Ga2BrCl (Amm2); HSE06+D3(BJ) (remark: doubtful: it relaxed to a cell whose proportions differ from the given one's by over 8%); V/N: 27.1 Å3/atom